Nb2PdSe5 (C2/m): calculated and measured properties

Band gap
- lab: 0 eV (a metal, no gap)
- calculated, r2SCAN+rVV10: 0.00 eV
- calculated, hybrid DFT (HSE06): 0.00 eV
- calculated, DFT (r2SCAN): 0.00 eV